First-principles data

the gas-phase reaction GaBr3(AsH3) → GaBr3 + AsH3 by a collision-limit estimate on CCSD(T)//PBE0-D3(BJ) (remark: not checked against measurements; at the collision or kT/h limit) → log10 of an upper bound on the high-pressure rate constant in s⁻¹ (400 °C) 13.1
the gas-phase reaction GaMe2(acac) → GaMe(acac) + Me, acac: acetylacetonato by a collision-limit estimate on ωB97M(2)//PBE0-D3(BJ) (remark: not checked against measurements) → log10 of an upper bound on the high-pressure rate constant in s⁻¹ (200 °C) -18.3, log10 of an upper bound on the high-pressure rate constant in s⁻¹ (300 °C) -11.9, log10 of an upper bound on the high-pressure rate constant in s⁻¹ (400 °C) -7.3